First-principles data

[r2SCAN+D3(BJ)] Ga2TeSe2 in Cm, No. 8 (remark: doubtful: the cell and its end members may not have kept one structure): Ga2Se3–Ga2Te3 mixing energy (C2/m endmembers as reference) = 17.75 meV per atom